Simulation summary

a single Bi adatom on Hf(0001) | DFT (PBEsol) | d_min(adatom–Hf) at the lowest-energy adsorption site 2.98 Å | elevation above the unadsorbed surface's outermost atom at the energetically lowest site 2.37 Å | absolute Hirshfeld spin moment of the adatom at its most stable site 0.00 μ_B | hcp versus fcc hollow energy difference, hcp minus fcc -0.071 eV
Mo3Al (space group Pm-3n, cubic), K on the Al site (K_Al) | DFT (r2SCAN) (remark: not checked against measurements) | K impurity formation energy, referenced to bulk K and bulk Al 8.68 eV
amorphous In-Ga oxide (In:Ga = 2:1), In atom (bonded to 5 O; to 6 O without the defect; 2.31 Å from the defect) at an O vacancy (charge +2; the missing O was bonded to 4 In; nearest metals In at 1.8 Å, In at 2.3 Å, In at 2.5 Å, In at 2.8 Å and Ga at 3.5 Å) | DFT (r2SCAN) (remark: such values missed their lab check, which had only other elements; a learned potential made the glass; includes a lasting rearrangement of the glass) | ¹¹⁵In nuclear quadrupole coupling constant (C_Q) -299 MHz | asymmetry parameter η of the electric field gradient tensor 0.57
HfO2 (space group Pca21), F on O's site next to La on Hf's site, charge -1, spin 1/2, on the O site with 3 Hf at a mean 2.10 Å, about C1 symmetry, nucleus: O with 3 Hf at 2.08 to 2.17 Å and 1 La at 2.77 Å, 2.17 Å from the atom with the most spin | r2SCAN on HSE06 geometries (remark: this charge is never the stable one; the electron may be partly the host's own; in a test radical the isotropic part was over 25% off the all-electron value) | ¹⁷O A_iso -16.4 MHz | ¹⁷O dipolar hyperfine coupling T (A∥ = a_iso + 2T) -5.80 MHz
P42/nmc tetragonal Hf0.5Zr0.5O2:(Y,H), Y on 6.25% of cation sites, H on 3.12% of anion sites, unstressed, disorder represented by a single Hf15Zr15Y2O62H2 quasirandom cell | DFT (LDA) (remark: not checked against measurements) | min(apc, bpc, cpc) 5.027 Å | intermediate axis length of the pseudocubic unit cell 5.041 Å | pseudocubic long-axis length 5.098 Å
alpha-aluminum oxide (space group R-3c, rhombohedral), H–Zr defect pair (H_i–Zr_Al), charge -1, spin 1/2, about C1 symmetry, nucleus: Zr with 1 H at 1.77 Å and 6 O at 2.07 to 2.22 Å, part of the defect and with the most spin | r2SCAN on HSE06 geometries (remark: not checked against measurements) | ⁹¹Zr nuclear quadrupole coupling constant (NQCC) -47.0 MHz
LaLuO3 perovskite, (111) film, 0% biaxial epitaxial strain, Pnma | r2SCAN+rVV10 (remark: not checked against measurements) | average La–ligand bond length 2.475 Å | shortest La bond length 2.371 Å | effective number of nearest neighbors around La 5.7 | maximum lanthanum offset with respect to its site in the ideal structure 0.28 Å | average Lu–ligand bond length 2.183 Å | shortest Lu bond length 2.169 Å
wurtzite aluminum nitride (space group P6_3mc, hexagonal), Li–Ge defect pair (Li_Al–Ge_Al), charge +1, spin 1, about C1 symmetry, nucleus: Al with 4 N at 1.86 to 1.90 Å, 4.61 Å from the atom with the most spin | hybrid DFT (HSE06) (remark: the ground state is unsure) | aluminum-27 nuclear quadrupole coupling eQV_zz/h -4.00 MHz | ηQ 0.70 | spin density integrated over the atom's Voronoi cell -0.002 electrons | net s-electron spin within the atom's projector augmented-wave sphere -0.003 electrons | spin-up minus spin-down p occupation in the atom's PAW sphere -0.005 electrons | integrated d spin density inside the atomic PAW sphere 0.004 electrons
N in place of O at the 180° domain wall on (010) in polar orthorhombic (Pca21) ZrO2, with the tetragonal pattern kept and the polar layers in register, charge -1, defect at (0.25, 0.75, 0.25) of the non-polar parent's cell, 3-fold O site, one defect per 54 Å² of wall | PBEsol on r2SCAN+rVV10 geometries (remark: not checked against measurements; uncorrected for its images' field, which can attract the wall) | abs(ΔE) between the two domains 0.001 eV
non-crystalline In-Ga oxide of metal composition In:Ga = 1:1, O atom (bonded to 1 In and 2 Ga; 2.63 Å from the defect) at interstitial H (charge -1; as H on metal; nearest metals In at 1.7 Å, Ga at 2.7 Å, In at 2.8 Å, Ga at 2.8 Å and Ga at 3.4 Å) | LAK on r2SCAN geometries (remark: such values missed their lab check; a learned potential made the glass; usually not the lowest form at this charge) | ¹⁷O quadrupolar coupling constant C_Q 4.22 MHz
bare Al(111), ordered monolayer of the alkyne C14H26 (R-C≡CH → RCC* + ½ H2, R = dodecyl), 4.84 molecules per nm², 1 per cell | optB88-vdW on rev-vdW-DF2 geometries (remark: not checked against measurements; a thicker slab binds a little more weakly) | energy change per molecule on reaction of the gas with the uncoated surface (negative if energy is released) -1.88 eV
cobalt disilicide (space group Fm-3m, cubic), F at a vacancy trap on the Co sublattice | DFT (r2SCAN) (remark: not checked against measurements) | log₁₀ cv for 50% F trapping at 100 °C (cv in vacancies per host atom) -17.1 | log₁₀ cv for 50% F trapping at 400 °C (cv in vacancies per host atom) -9.5 | log₁₀ cv for 50% F trapping at 800 °C (cv in vacancies per host atom) -6.0
Zn substituting for Hf near the a-HfO2/a-InGaZn4O7 interface, a-HfO2 side, 1.0 Å from interface 1, site with 5 O nearest neighbors | HISS (remark: one site in one model; a metastable level in HSE06; involves a charge at which the stack's own anions bond to each other; the same calculation in HSE06 missed its lab check) | thermodynamic charge-state transition energy (+2/+1) measured from the valence band top of amorphous InGaZn4O7 2.00 eV | thermodynamic charge-state transition energy (+1/0) measured from the valence band top of amorphous InGaZn4O7 1.62 eV
Zn at the Σ11 (332)[1-10] symmetric tilt grain boundary in fcc Cu, substituting for Cu 2.4 Å from the boundary plane, one solute atom per 1.20 nm² | DFT (r2SCAN) (remark: this method missed its lab check) | segregation energy relative to a substitutional site in bulk Cu (negative = favorable segregation) 0.00 eV
Pca2₁ Hf0.5Zr0.5O2 with Ba on 6.25% and Ta on 12.5% of the cation sites, fully relaxed, one Hf13Zr13Ta4Ba2O64 SQS, uniform switching through the tetragonal P4_2/nmc structure | DFT (PBEsol) (remark: the same calculation in r2SCAN+rVV10 missed its lab check; real films switch at far lower fields) | ideal coercive field from the steepest point of the switching energy profile, forward 10.9 MV/cm | intrinsic switching field from the maximum slope of the energy path, backward 13.2 MV/cm
free-standing (211) slab of antipolar orthorhombic (Pbca) Hf0.5Zr0.5O2 with 5 cation layers, indices in the a, b, c = 10.0, 5.2, 5.1 Å setting, Hf/Zr alternating plane by plane, after adsorption of 3 HF per side per 90 Å² cell | r2SCAN+rVV10 (remark: not checked against measurements; sensitive to the arrangement of H; the k-mesh can miss a band edge) | bulk-referenced EA on the higher-vacuum-level side of the slab 3.45 eV | χ (bulk CBM, lower-E_vac side) 2.76 eV